First-principles data

HSE12s gives NiBa$_{3}$O$_{4}$ (R$\bar{3}$c) a calculated largest gap near E$_{F}$ of 3.981 eV, a calculated energy gap between occupied and unoccupied states of 3.981 eV and a max. atomic spin moment m$_{s}$ of 1.657 μB. HSE06 predicts that BaBS$_{3}$ (P1) has a calculated largest gap near E$_{F}$ of 2.728 eV and a calculated energy gap between occupied and unoccupied states of 2.728 eV. HSE06 predicts that substitutional S on the O site (site 1 of 2) in HfSrO$_{3}$ (Pnma) (1 of 24 replaced) has an a-axis lattice constant of 5.784 Å, a unit-cell edge length b of 8.422 Å, a unit cell dimension c of 5.773 Å, a ⟨d$_{NN}$⟩ (dopant site, 2-fold coordination) of 2.431 Å and a volume change per atom of 3.012 %. vdW-DF3-opt1 predicts that NaTaN2 (I-42d) has a conduction-band effective mass of 0.72 m_e. r²SCAN gives NiAs-type CoSb(11$\bar{2}$0) surface (P6$_{3}$/mmc) (9.6 Å thin film) a mean nearest-neighbour (NN) spacing of 2.501 Å, a film thickness measured between the outermost atomic centers of 7.794 Å and a shortest nearest-neighbor distance of 2.437 Å. PBEsol gives Mo$_{4}$WNb(010) surface (Cmm2) (4.5 Å thin film) a density of electronic states g(E) within roughly 0.2 eV on either side of the Fermi level of 1.035 states/eV per atom. r²SCAN predicts that substitutional Al on the Zn site (site 4 of 4) in Zn$_{4}$Cd$_{2}$SSe$_{5}$ (Cm) (1 of 12 replaced) has an a-axis lattice constant of 13.55 Å, a unit-cell edge length b of 4.090 Å, a unit cell dimension c of 11.69 Å, a ⟨d$_{NN}$⟩ (dopant site, 4-fold coordination) of 2.424 Å and a volume change per atom of 1.323 %. LDA gives Pd$_{4}$Mo$_{4}$V$_{3}$Ti (I4mm) (remark: doubtful: it includes the strain energy of another functional's geometry) a formation energy per atom of -0.21 eV per atom. LDA predicts that Mn3Fe2Ge3 (P63/mcm) has a density of electronic states g(E) within roughly 0.4 eV on either side of the Fermi level of 0.837 states/eV per atom, a spin polarisation near the Fermi level of -48.58 % and a max. atomic spin moment m$_{s}$ of 3.064 μB. PBEsol gives Zn$_{3}$Cd$_{2}$STe$_{4}$ (R3m) a formation energy per atom of -0.40 eV per atom. r²SCAN+rVV10 predicts that substitutional Al on the Ni site (site 3 of 5) in Cu$_{5}$Ni$_{7}$ (Pmm2) (1 of 21 replaced) has a density of electronic states g(E) within roughly 0.4 eV on either side of the Fermi level of 0.858 states/eV per atom, a spin polarisation near the Fermi level of -56.82 %, a net spin magnetization integrated over the cell of 10.36 μB and a max. atomic spin moment m$_{s}$ of 0.697 μB. HSE06 predicts that TiScBa$_{2}$O$_{6}$ (Fm$\bar{3}$m) has a bulk modulus of 152 GPa. r²SCAN predicts that a neutral Cu-on-Lu antisite in Cu$_{2}$LuO$_{4}$ (I4$_{1}$/a) (calculated in a cell of 28 atoms) has an average outward breathing displacement of the defect's nearest neighbours of -0.023 Å and a maximum host-atom displacement of 0.149 Å. HSE06 gives ScCsS$_{2}$(11$\bar{2}$0) surface (R3m) (9.6 Å thin film) an electron affinity of 1.44 eV. HSE06 gives Pd$_{2}$MgCa$_{2}$ (Immm) a density of electronic states g(E) within roughly 0.2 eV on either side of the Fermi level of 0.334 states/eV per atom. RPA@r²SCAN predicts that SiGe$_{3}$C$_{4}$ (Amm2) has a ΔH$_{mix}$ relative to SiC (P42/mnm) and GeC (P42/mnm) of 7.745 meV per atom. r²SCAN predicts that a neutral Ir-on-Zn antisite in ZnCuIrSr (R3m) (calculated in a cell of 32 atoms) has a density of electronic states g(E) within roughly 0.4 eV on either side of the Fermi level of 0.460 states/eV per atom. v2-sregTM gives Ga$_{5}$Ti$_{2}$(100) surface (P4/mbm) (13.6 Å thin film) a density of electronic states g(E) within roughly 0.2 eV on either side of the Fermi level of 0.798 states/eV per atom. SevenNet-l3i5 (machine-learned potential) predicts that InSiO$_{3}$(11$\bar{2}$0) surface (P$\bar{3}$1m) (4.8 Å thin film) has a specific surface energy of 0.75 J m-2. r²SCAN predicts that Pd$_{8}$Ti(001) surface (I4/mmm) (5.8 Å thin film) has a work function Φ of 4.77 eV. r²SCAN+rVV10 gives Se substituting for S (site 2 of 6) in KP2BiS6 (P21) (1 in 24) (remark: doubtful: it includes the strain energy of another functional's geometry) an energy of substitution of 0.45 eV. PBEsol gives the (110) surface of V4Fe5Al (P4/mmm) (4.0 Å film) (remark: doubtful) a work function Φ of 4.73 eV. PBEsol predicts that a neutral F vacancy defect (3-fold site) in RbIO$_{2}$F$_{2}$ (Pca2$_{1}$) (24-atom supercell, referenced to the pure elements) has an E$_{form}$ of 3.57 eV. PBEsol predicts that the (11-20) surface of Bi2Sb2Te3 (R-3m) (8.7 Å film) has a calculated minimum direct band gap of 0.377 eV. vdW-DF gives W substituting for V (site 1 of 2) in CaZrV2O8 (I-4m2) (1 in 6) (remark: doubtful: it includes the strain energy of another functional's geometry) an energy of substitution of 2.21 eV. LDA predicts that the (100) surface of USbS (P4/nmm) (4.0 Å film) has a calculated bandgap energy of 0.00 eV. r²SCAN+SOC gives a neutral Ir interstitial in Ga$_{2}$In$_{2}$IrSr (Pmma) (calculated in a cell of 24 atoms) a density of electronic states g(E) within roughly 0.4 eV on either side of the Fermi level of 0.191 states/eV per atom. HSEsol predicts that BiSbSSeTe (Pm) (remark: doubtful: it includes the strain energy of another functional's geometry) has a ΔH$_{mix}$ relative to Sb$_{2}$SSeTe (Pm) and Bi$_{2}$SSeTe (Pm) of -3.088 meV per atom. LDA gives a neutral Te vacancy defect (site 1 of 2) in Sc$_{5}$Te$_{2}$ (Cmcm) (supercell of 28 atoms, under scandium-rich conditions) (remark: doubtful: it includes the strain energy of another functional's geometry) an E$_{form}$ of 1.78 eV. HSE06 gives a (10-10) film of Y3PTe2 (about 11 Å thick (on the ordered crystal's own axes), with S for the outermost Te) a calculated bandgap energy of 0.00 eV. PBEsol predicts that GaCu$_{2}$Y$_{2}$ (Cmmm) has a formation energy per atom of -0.41 eV per atom. HSE06 predicts that the (10-10) surface of KCuCl2 (R-3m) (9.8 Å film) has an electron affinity of 2.89 eV.